Calculated properties

| Compound | Symmetry | System | Theory | DOS within ~0.2 eV of E$_F$ [states/eV per atom] |
|---|---|---|---|---|
| HfAuCuIn | F-43m | on the lattice of HfPdCuIn | vdW-DF3-opt2 | 0.327 |